r²SCAN run on ScP₃O₉ (space group No. 9) (remark: signs depend on the cell's orientation) finished: piezoelectric constant d11 = 0.5 pC/N, piezoelectric constant d12 = 1.5 pC/N, piezoelectric constant d13 = 0.7 pC/N, piezoelectric constant d15 = 0.7 pC/N, piezoelectric constant d24 = -2.3 pC/N, piezoelectric constant d26 = -0.5 pC/N
r2SCAN and HSE06 run on Sr₃CaCu₂O₆ (space group No. 8) (remark: signs depend on the cell's orientation) finished: piezoelectric constant d11 = -0.8 pC/N, piezoelectric constant d12 = -0.3 pC/N, piezoelectric constant d13 = 0.6 pC/N, piezoelectric constant d15 = -0.8 pC/N, piezoelectric constant d24 = 0.5 pC/N, piezoelectric constant d26 = 1.8 pC/N
r²SCAN run on Sm₃CuSiS₇ (space group No. 173) (remark: signs depend on the cell's orientation) finished: piezoelectric constant d14 = -1.9 pC/N, piezoelectric constant d15 = -6.4 pC/N, piezoelectric constant d31 = -7.0 pC/N, piezoelectric constant d33 = 15.2 pC/N
r²SCAN run on Sr₂YAlS₅ (space group No. 36) (remark: signs depend on the cell's orientation) finished: piezoelectric constant d15 = 2.9 pC/N, piezoelectric constant d24 = 2.3 pC/N, piezoelectric constant d31 = -0.5 pC/N, piezoelectric constant d32 = 5.2 pC/N, piezoelectric constant d33 = -2.7 pC/N
r2SCAN+U and HSE06 run on TmCrO4 (space group I4122) (remark: signs depend on the cell's orientation) finished: piezoelectric constant d14 = 2.4 pC/N
r²SCAN run on Cu₃TaSe₂S₂ (space group No. 35) (remark: signs depend on the cell's orientation) finished: piezoelectric constant d15 = 4.5 pC/N, piezoelectric constant d24 = -6.4 pC/N, piezoelectric constant d31 = 2.0 pC/N, piezoelectric constant d32 = -2.8 pC/N, piezoelectric constant d33 = 0.1 pC/N
r²SCAN run on Ga₈O₅(BO₄)(BO₃)₃ (space group No. 8) (remark: signs depend on the cell's orientation) finished: piezoelectric constant d31 = 0.4 pC/N, piezoelectric constant d32 = 0.0 pC/N, piezoelectric constant d33 = -0.9 pC/N, piezoelectric constant d35 = 3.1 pC/N
r2SCAN+rVV10 and PBEsol+U run on Ba₃V₂Se₃S₄ (space group No. 173) (remark: signs depend on the cell's orientation) finished: piezoelectric constant d14 = -0.5 pC/N, piezoelectric constant d15 = -6.0 pC/N, piezoelectric constant d31 = -7.8 pC/N, piezoelectric constant d33 = 11.7 pC/N
r2SCAN and PBEsol+U run on Cr₄SiSe₈ (space group No. 216) (remark: signs depend on the cell's orientation) finished: piezoelectric constant d14 = -3.8 pC/N
r²SCAN run on Sb6O7(SO4)2 (space group Ccc2) (remark: signs depend on the cell's orientation) finished: piezoelectric constant d15 = -16.9 pC/N, piezoelectric constant d24 = -28.6 pC/N, piezoelectric constant d31 = 5.4 pC/N, piezoelectric constant d32 = -13.8 pC/N, piezoelectric constant d33 = -15.8 pC/N
r²SCAN run on Ca₂BeSi₂O₇ (space group No. 113) (remark: signs depend on the cell's orientation) finished: piezoelectric constant d14 = 10.0 pC/N, piezoelectric constant d36 = 1.2 pC/N
PBEsol+U run on CuFeP₂O₇ (space group No. 1) (remark: signs depend on the cell's orientation) finished: piezoelectric constant d34 = -2.7 pC/N, piezoelectric constant d36 = 0.2 pC/N
r²SCAN run on ZnS (space group No. 186) (remark: signs depend on the cell's orientation) finished: piezoelectric constant d15 = -2.5 pC/N, piezoelectric constant d31 = -0.8 pC/N, piezoelectric constant d33 = 1.6 pC/N
r2SCAN+U and HSE06 run on Sr₃Co₂TaO₉ (space group No. 5) (remark: signs depend on the cell's orientation) finished: piezoelectric constant d34 = 46.6 pC/N, piezoelectric constant d36 = 44.3 pC/N
r²SCAN run on KYP₄O₁₂ (space group No. 4) (remark: signs depend on the cell's orientation) finished: piezoelectric constant d14 = -3.7 pC/N, piezoelectric constant d16 = 0.9 pC/N, piezoelectric constant d21 = -1.6 pC/N, piezoelectric constant d22 = -5.1 pC/N, piezoelectric constant d23 = 3.3 pC/N, piezoelectric constant d25 = -5.7 pC/N
r²SCAN run on Zn₂Si₂AsP₃ (space group No. 5) (remark: signs depend on the cell's orientation) finished: piezoelectric constant d14 = 1.2 pC/N, piezoelectric constant d16 = -0.9 pC/N, piezoelectric constant d21 = -0.1 pC/N, piezoelectric constant d22 = -0.1 pC/N, piezoelectric constant d23 = 0.0 pC/N, piezoelectric constant d25 = 0.5 pC/N